According to DD-r2SCAN, substitutional Cu on the La site in A-type La2O3 (energetically preferred configuration in each charge state) (remark: not checked against measurements) has a V_rel (q = 0) of -5.7 Å³, a strain derivative of the formation energy in charge state 0 under tensile biaxial strain in the (001) plane of -38 meV/%, a lowest slope of formation energy vs. tensile strain among defect orientations, uniaxial stress along [100], charge 0 of -35 meV/% and a rate of change of the formation energy with uniaxial-stress tensile strain along [100], q = 0, highest value over orientations of 9 meV/%.
At the r2SCAN+rVV10//rev-vdW-DF2 level, adsorbed RuO4 on Ru(0001) with preadsorbed CO at 7.9 per nm² (simulation cell of 1.02 nm² in the surface plane) (remark: the same calculation in rev-vdW-DF2 missed its lab check on clean surfaces; a bond is so stretched that an adsorbate may be little more than its pieces; an adsorbed state may be short-lived; it may split as it lands; a ligand has nearly left the adsorbed molecule) shows an energy of adsorption (negative = exothermic) of -4.22 eV and a shift in adsorption energy vs. the clean surface (positive if weaker) of 1.22 eV.
At the r2SCAN molecular dynamics level, one impact of a neutral 4 eV Xe atom on bare Pt(111) (incident at 45° from the normal, on a line that passes 1.84 Å from Pt at the top and 1.91 Å from Pt at the top, slab at 0 K, depths below the host's highest atom, negative above it) (remark: one trajectory, not a mean) shows a ΔE_pot(t = 1.3 fs) of -0.06 eV, a ΔE_pot(t = 27.2 fs) of -0.10 eV, a ΔE_pot(t = 53.7 fs) of -0.11 eV, a ΔE_pot(t = 80.2 fs) of -0.01 eV, a ΔE_pot(t = 107.4 fs) of 0.37 eV and a ΔE_pot(t = 136.7 fs) of 1.32 eV.
At the r2SCAN meta-GGA level, an O atom (bonded to 2 In, 1 Ga and 1 Zn; 3.70 Å from the defect) at interstitial H (charge -1; as H on metal; nearest metals Ga at 1.6 Å, Zn at 2.0 Å, Ga at 2.8 Å, In at 3.0 Å and Ga at 3.3 Å) in a-InGaZnO4 (remark: not checked against measurements; a learned potential made the glass; usually not the lowest form at this charge; includes a lasting rearrangement of the glass; without the cell's charged background, about 0.2 eV higher per unit of positive charge; with the core hole its sign may differ) shows an initial-state contribution to the O 1s binding energy shift from the average over O atoms in the defect-free film of 0.86 eV and an initial-state O 1s core-level binding energy shift relative to the same atom in the defect-free structure of 0.25 eV.
According to ωB97M-V//ωB97X-D3(BJ), gaseous CMe2 (name: dimethylcarbon) (remark: a ground state's spin is unsure) has an adiabatic electron affinity of 0.19 eV.
At the rev-vdW-DF2 level, the band of the bend of OH bonded to two Ga (the highest in wavenumber of 6 such; 2 modes per cell) on hydroxylated β-Ga2O3(010) bearing 5.8 terminal OH and 5.8 μ-OH per nm² (lateral cell size 1.4 nm²) (remark: such values missed their lab check in r2SCAN+rVV10) shows an intensity-weighted band center in the harmonic approximation of 1237 1/cm.
According to rev-vdW-DF2, the reaction ZrCpCl* → ZrCl* + (Cp)* on Si-terminated ZrSi2(021) (axes c < a < b) (remark: this method missed its lab check; DFT didn't follow the whole path) has an intrinsic activation energy of the surface step, from the adsorbed reactant of 1.75 eV.
According to CCSD(T)//ωB97X-D3(BJ), gaseous Zr(OH)2 (name: dihydroxozirconium) (remark: not checked against measurements) has a VDE of the anion of 0.73 eV.
At the CCSD(T)//ωB97X-D3(BJ) level, the gas-phase dissociative electron attachment e⁻ + MoF3Cl2 → MoF3Cl + Cl⁻ (remark: not checked against measurements; some of this molecule's thresholds have a large triples correction) shows a thermodynamic energy threshold E_thr at 0 K of -1.08 eV.
According to optB88-vdW//rev-vdW-DF2, PO(ads) on Al3Sc(111) with Al/Sc termination (remark: the same calculation in rev-vdW-DF2 missed its lab check) has a formation energy (gas-phase references: H2O, PH3, H2) of -1.57 eV.
According to r2SCAN+rVV10, a parallel bilayer of InSe with its upper layer shifted 1/6 of the cell's long diagonal from AbbA AbbA stacking (at -2% biaxial strain, sites lettered from the bottom, anions in capitals, AbbA BccB is at 1/3) (remark: not checked against measurements) has a total energy minus that of the AbbA BccB stacking sequence of 48.93 meV per unit cell, a vertical distance between the nearest atomic planes of adjacent layers of 3.566 angstrom and an electrostatic potential difference (vacuum above minus vacuum below) of -0.1 mV.
According to ωB97X-D3(BJ), gaseous GeMe2(OMe)⁺ (singlet, cation of: methoxodimethylgermanium) has an energy of zero-point vibrations of 3.160 eV.
At the RPBE level, O vacancy near the amorphous Al2O3/amorphous InGa3Zn2O8 interface (1.1 Å into the amorphous InGa3Zn2O8 from interface 1, total charge 0, reaction: the O vacancy + H2 → 2 H on its cations) (remark: one path at one site in one model; not checked against measurements) shows an initial-state energy on the reaction path, measured from the bare neutral site and isolated H2 of 0.83 eV, an ETS − E(site⁰) − E(H2, gas) of 1.39 eV and an EFS relative to neutral site + H2(g) of 0.40 eV.
According to r2SCAN with half a core hole, an O atom (neighbours Zn at 1.92 Å (which has 4 O), Zn at 1.97 Å (6 O), In at 2.12 Å (5 O), Ga at 2.17 Å (6 O); 2.95 Å from the defect) at an O vacancy (charge 0; the missing O was bonded to 1 In, 1 Ga and 2 Zn; nearest metals Zn at 1.8 Å, Ga at 2.1 Å, In at 2.5 Å, Zn at 2.6 Å and Zn at 2.9 Å) in amorphous In-Ga-Zn oxide (In:Ga:Zn = 1:1:2) (1 eV broadening, energy scale calibrated to ZnO's measured peak) (remark: not checked against measurements; a learned potential made the glass) has a peak absorption cross section at the oxygen K edge (1st peak out of 3) of 1.18 Mb, a cross section at the 2nd of 3 maxima in the O K-edge NEXAFS of 0.93 Mb and a σ_peak (O K-edge XAS, peak 3 of 3) of 0.51 Mb.
At the HSE06 hybrid DFT level, a vacant oxygen site near the boundary between amorphous Al2O3 and the (-201) face of β-phase Ga2O3 (0.8 Å into the β-Ga2O3 from interface 2, at a site bonded to 3 Ga) (remark: one site in one model) shows an integrated spin density in charge state 0 of 0.00 Bohr magnetons and a minimum Ga–Ga distance across the vacancy (q = 0) of 2.61 angstrom.
According to RPBE//rev-vdW-DF2, the TiBr4 adsorbate on the Si termination of TiSi2(111) (C54 structure) with an existing chlorine adlayer of 10.3 atoms nm⁻² (simulation cell of 1.36 nm² in the surface plane) (remark: the same calculation in rev-vdW-DF2 missed its lab check on clean surfaces; the surface itself rearranges; the layer rearranges into a lower form than its reference; it may split as it lands; an adsorbed state may be short-lived; the layer has a lower arrangement that the search missed; may include a further rebuilding of the surface; it binds differently on the clean surface) has a shift in adsorption energy vs. the clean surface (positive if weaker) of -0.32 eV.
At the HSE06 hybrid DFT level, interstitial H in amorphous In-Ga-Zn oxide (In:Ga:Zn = 2:1:1) (171-atom sample no. 5, Fermi level at the conduction band minimum, against ½H2) (remark: a learned potential made the glass; not checked against measurements; includes a lasting rearrangement of the glass) shows a formation energy of the charge -1 defect at its most stable site as an OH group with two electrons trapped alongside of 0.05 eV.
According to DD-PBE0 on HSE06 geometries, the complex formed by substitutional C on the Si site and interstitial O in beta-N4Si3 (charge -1, spin 1/2, about C1 symmetry, nucleus: O with 1 C at 1.22 Å, part of the defect, 4.3 Å from the atom with the most spin) (remark: this charge is never the stable one) has a ¹⁷O hyperfine coupling (Axx + Ayy + Azz)/3 of 0.07 MHz, an anisotropic ¹⁷O hyperfine coupling constant b (A∥ = a + 2b) of -0.12 MHz, an eQV_zz/h at the ¹⁷O nucleus of 9.13 MHz and an atomic spin population (Voronoi partitioning) of 0.000 electrons.
At the DFT-LDA level, a 4-layer stack of WSi2N4 in AbBcBbA BcCaCcB CaAbAaC AbBcBbA stacking (sites lettered from the bottom, anions in capitals) (remark: not checked against measurements) shows a lattice const. (fixed to the 1L value) of 2.885 angstrom, an electrostatic potential difference (vacuum above minus vacuum below) of 421.2 mV and an out-of-plane 2D polarisation (positive upwards) of 3.729 pC/m.
At the rev-vdW-DF2 level, SiF2CH3 adsorbed on Si-terminated MnP-type RhSi(011) (axes b < a < c) shows a q_ads (Bader) of -0.04 e, a ΔΦ_ads at an area of 1.58 nm² per adsorbate of -0.17 eV and an upper end of the adsorbate's harmonic vibrational spectrum of 3027 1/cm.
At the r2SCAN+rVV10 level, the removal of one surface atom as SiCl(g) on initially clean Si(100)-p(2×2) with buckled dimers after adsorption of 3.4 Cl atoms per nm² (lateral cell area of 1.18 nm²) (remark: not checked against measurements; an upper bound) shows a ΔE_rem (minimum over sites found, any ligands supplied by the surface) of 5.96 eV.
At the transition-state theory on HSE06-D3(BJ)//r2SCAN+rVV10 level, pyrrole adsorbed on model SiOCH: methylated a-SiO2, 2.8 Si-CH3 nm⁻², 1.4 OH nm⁻² (lateral cell area: 1.45 nm²) (remark: not checked against measurements; one patch of a glass that a learned potential made; the slab may have a lower form) shows an Arrhenius parameter Ea of molecular desorption at 250 °C of 0.63 eV, a lg(k_des/s⁻¹), molecular desorption, T = 150 °C of 8.6, a lg(k_des/s⁻¹), molecular desorption, T = 250 °C of 10.1, a lg(k_des/s⁻¹), molecular desorption, T = 350 °C of 11.0 and a lg(k_des/s⁻¹), molecular desorption, T = 450 °C of 11.7.
According to GGA-PBEsol, monoclinic (P21/c) Hf0.5Zr0.5O2 with La on 6.25% of the cation sites and compensating vacancies on 1.56% of the O sites (clamped to the polar phase's (001) plane at +3% biaxial strain, in its own lowest orientation, one quasi-random Hf15Zr15La2O63 cell) (remark: not checked against measurements) has an energy referenced to the polar Pca21 film of -84.5 meV per formula unit.
At the r2SCAN-D4//ωB97X-D3(BJ) level, the gas-phase dissociative electron attachment e⁻ + Ta(NtBu)H → TaH + NtBu⁻ (remark: not checked against measurements; a ground state's spin is unsure; lacks the spin-orbit correction) shows a thermodynamic energy threshold E_thr at 0 K of 5.90 eV.
At the r2SCAN+rVV10 level, wurtzite Al0.83Sc0.17N with Lu on 2.08% of the cation sites (stress-free, one quasi-random Al39Sc8LuN48 cell) (remark: not checked against measurements) shows a unit-cell parameter a of 3.190 angstrom and a c-axis lattice parameter of 5.018 angstrom.
At the ωB97M-V/SMD//B3LYP-D4 level, aqueous Si-O scission with HF as the etching species (Si(OH)2F-OSiH3 cluster for SiO2) (no further explicit waters, etchant at 1 mol/L, associative path) (remark: this method missed its lab check; the change with temperature is unreliable) shows a Gibbs energy of activation at 80 °C taken as the largest increase from the reactants or any preceding minimum of 101.4 kJ/mol and a decadic logarithm of the Eyring–Polanyi rate per bond in s⁻¹ at 80 °C with etchant at 1 mol dm⁻³ of -2.1.
According to transition-state theory on HSE06-D3(BJ)//r2SCAN+rVV10, the ligand transfer F* + In(CH3)3 → CH3* + InF(CH3)2, which hands CH3 to a top Zn atom (originally bonded to 4 F and 1 O) on fluorinated wurtzite ZnO(10-10), with 11.9 F per nm² (1.34 nm² cell) (remark: r2SCAN+rVV10 missed its lab check on barriers; a higher saddle may lie on the way; the barrier may be largely the molecule's release from another site; the products lie above the transition state; the surface is metastable, as it has a lower form) has a log10 k (k in s⁻¹) at 150 °C, starting from the adsorbed state of 9.6, a log10 k (k in s⁻¹) at 250 °C, starting from the adsorbed state of 10.3 and a log10 k (k in s⁻¹) at 350 °C, starting from the adsorbed state of 10.7.
At the transition-state theory on r2SCAN+rVV10 level, the reaction Zr(NMe2)4 → Zr(NMe2)3* + NMe2* (Zr(NMe2)4 = tetrakis(dimethylamido)zirconium) at a full inhibitor layer of acetic acid (bound by AcOH → C2H3O2* + ½ H2; 7.4 per nm²), less one molecule per cell, on clean W(110) surface (1.48 nm² surface unit cell, gas-phase pressure of 10 Pa) (remark: not checked against measurements; a higher saddle may lie on the way; from a constrained structure, not a true saddle; the inhibitors move aside, over an unknown barrier; with estimated vibrations) shows a log10 of the prefactor of the reaction from the adsorbed state in s⁻¹ at 250 °C of 8.4 and a decadic logarithm of the rate coefficient in s⁻¹ for reaction out of the adsorbed state at 250 °C of -18.0.
According to HISS, oxygen interstitial (O_i) in amorphous In-Zn oxide with In:Zn = 2:1 (at a site where it rests at charge 0 as a peroxide ion, with O bonded to In at 2.22 Å, In at 2.25 Å, and O bonded to In at 2.22 Å, In at 2.31 Å, Zn at 2.40 Å) (remark: a learned potential made the glass; not checked against measurements, and a related check on crystals missed; one site in one model) has an E_CBM - E(0/2−) of 1.09 eV and an E(0/2−) - E_VBM of 1.78 eV.
At the DFT-LDA level, wurtzite AlN with Hf on 2.08% of the cation sites and C on 2.08% of the anion sites (stress-free, one quasi-random Al47HfCN47 cell, single domain) (remark: not checked against measurements) shows a piezoelectric modulus e33 of 1.88 C/m2, a piezoelectric modulus e31 of -0.71 C/m2, a piezoelectric modulus e15 of -0.34 C/m2 and a substrate-clamped piezoelectric coefficient (e31,f) of -1.31 C/m2.
According to one-shot HSE06 on r2SCAN+rVV10 orbitals and geometries, an unsupported (-111) nanosheet comprising 5 cationic layers of m-HfO2 (P21/c) (2 F in place of one O, substitution density 1 per 44 Å² on each surface) (remark: not checked against measurements; the k-mesh can miss a band edge) has an electron affinity E_vac − EC (bulk EC, avg. of both faces) of 2.38 eV.
According to RPBE//rev-vdW-DF2, the reaction CHNH2* → CHNH* + H* on Si-terminated CoSi2(111) has an intrinsic activation energy of the surface step, from the adsorbed reactant of 0.85 eV.